DFT results

the reaction CO* → C* + O* on Si-terminated MnP-type RhSi(011) (axes b < a < c) / harmonic transition-state theory on rev-vdW-DF2 (remark: this method missed its lab check on barriers; a much lower path may exist) / base-10 logarithm of the forward reaction rate constant in s⁻¹ at 200 °C -13.8 / base-10 logarithm of the forward reaction rate constant in s⁻¹ at 300 °C -9.2 / base-10 logarithm of the forward reaction rate constant in s⁻¹ at 400 °C -6.0 / log10 of the reverse rate constant in s⁻¹ at 300 °C, per site at unit coverages 4.9 / log10 γ at 300 °C, γ = reaction probability per gas-surface collision -14.5